Calculated properties

When O-site S (SO) in Au1 Ba2 O6 Sc1 [Fm-3m] (1 out of 24) is calculated with optB88-vdW, the computed maximum gap around the Fermi energy is 0.489 eV and the computed E_gap (HOMO-LUMO) is 0.489 eV.
We ran HSE06 on the (11-20) surface of Ag4Al3 [R3m] (5.8 Å film) (remark: doubtful) and found that its D(E) averaged from about 0.2 eV below to about 0.2 eV above EF is 0.198 states/eV per atom.
When Cd2 Cs1 Li2 Rb1 Te4 [C222] is calculated with LDA, the formation energy from the elements is -0.9 eV/atom.
We ran LDA on Zn substituting for Sn in IrSn [P-3m1] (1 in 18) and found that its D(E) averaged from about 0.4 eV below to about 0.4 eV above EF is 0.487 states/eV per atom.
We ran r²SCAN+rVV10 on the (110) facet of Ni1 V1 [P4/nmm] (10.4 Å thick) and found that its D(E) averaged from about 0.2 eV below to about 0.2 eV above EF is 0.954 states/eV per atom.
We ran HSE06 on the (110) facet of orthorhombic BaVS3 (5.7 Å thick) (remark: doubtful: it includes the strain energy of another functional's geometry) and found that its γ_surf is 0.3 J/m^2.
When Al1 B3 N1 P3 [Amm2] is calculated with GFN1-xTB (tight binding), the atomic volume is 12 Å³ per atom.
We ran HSE06 on Y4SnSbS2 [P2/m] and found that its bulk elastic modulus is 71 GPa.